{"compound": "Re₂NiO₈", "space_group": "P3̄m1", "system": "neutral O vacancy defect (1-fold site), 33-atom cell", "method": "PBEsol+DMFT", "largest lasting moment of a d shell in the paramagnet [μB]": 1.812, "largest instantaneous moment of a d shell [μB]": 1.878}
{"compound": "NiC₄N₆", "space_group": "P4₂/mnm", "method": "PBEsol+DMFT", "largest lasting moment of a d shell in the paramagnet [μB]": 1.777, "largest instantaneous moment of a d shell [μB]": 1.850}
{"compound": "full-Heusler SnCo₂Mn", "system": "Pt replacing Sn, 1 in 8", "method": "PBEsol+DMFT", "largest lasting moment of a d shell in the paramagnet [μB]": 3.584, "largest instantaneous moment of a d shell [μB]": 3.731}
{"compound": "half-Heusler PtTiGe", "method": "PBEsol+DMFT", "largest lasting moment of a d shell in the paramagnet [μB]": 0.030, "largest instantaneous moment of a d shell [μB]": 1.572}
{"compound": "Pb₂RuSrO₆ (001) surface", "space_group": "P2₁/c", "system": "16.6 Å film", "method": "PBEsol+DMFT", "largest lasting moment of a d shell in the paramagnet [μB]": 1.420, "largest instantaneous moment of a d shell [μB]": 2.073}
{"compound": "Al₂Ga₂Mn₃", "space_group": "C2/m", "method": "PBEsol+DMFT", "largest lasting moment of a d shell in the paramagnet [μB]": 2.815, "largest instantaneous moment of a d shell [μB]": 3.144}
{"compound": "L21 GaCo₂V (110) surface", "system": "8.0 Å film", "method": "PBEsol+DMFT", "largest lasting moment of a d shell in the paramagnet [μB]": 0.428, "largest instantaneous moment of a d shell [μB]": 1.959, "mass enhancement of the quasiparticles": 1.548}
{"compound": "Al₄NiPtRu₂", "space_group": "P4/mmm", "system": "Cu replacing Ni, 1 in 4", "method": "PBEsol+DMFT", "largest lasting moment of a d shell in the paramagnet [μB]": 0.051, "largest instantaneous moment of a d shell [μB]": 1.347}